gaseous Fe2(hmds)2(NHtBu)2, from the P21/c polymorph, 2 formula units per primitive cell, treated with an ordered model of its disorder; r2SCAN on an unrelaxed geometry taken from a crystal (remark: the crystal's bond lengths may be wrong, to judge by measurements); energy of the S = 4 state relative to the broken-symmetry S = 0 state: 45 kJ/mol; energy of the broken-symmetry S = 1 state relative to the broken-symmetry S = 0 state: 93.0 kJ/mol; energy of the S = 3 state relative to the broken-symmetry S = 0 state: 102 kJ/mol; energy of the S = 2 state relative to the broken-symmetry S = 0 state: 142 kJ/mol; energy of the S = 5 state relative to the broken-symmetry S = 0 state: 387 kJ/mol; energy of the S = 0 state relative to the broken-symmetry S = 0 state: 424 kJ/mol